compound & symmetry & case & theory & remark & Debye temperature (elastic) [K] & experiment \\
\hline
In3PAsSb & Imm2 & - & PBEsol & - & 232.1 & - \\
GaAl2As3 & Cm & Cm order with 39% unlike pairs & MACE-MPA-0 (machine-learned potential) & - & 337.4 & - \\
PtAs2 & C2/c & - & PBE & - & 274.9 & PtAs2 (Pa-3): Debye temperature 325 K (approximate) \\
B2AsSb & P3m1 & - & WC & - & 543.3 & - \\
L12 FePd3 & - & - & PBEsol & - & 369.2 & - \\
In2Ga3AlN6 & Pm & - & GFN1-xTB (tight binding) & - & 384.3 & - \\
Cd2BeSe2Te & P3m1 & - & PBE & - & 211.7 & - \\
Si2CO6 & C2 & - & PBEsol & - & 697.7 & - \\
SiSn & Pmma & - & LDA & doubtful & 302.6 & - \\
SnBi2ZnO6 & R3 & - & PBEsol & - & 269.1 & - \\
GaIn5PAs5 & Cm & - & MACE-MPA-0 (machine-learned potential) & - & 237.2 & - \\
Al2GaP3 & I-4m2 & in the unit cell of GaAl2As3 & r2SCAN & - & 497.9 & - \\
bcc Fe & Im-3m & - & rSCAN & - & 412.3 & Debye temperature 467 K (α, bulk) \\
AlScO3 & Cm & - & PBEsol & - & 587.1 & - \\
Al2PAs & P3m1 & - & r2SCAN & - & 464.3 & - \\
CuCdO2 & P-4m2 & - & PBE & - & 326.3 & - \\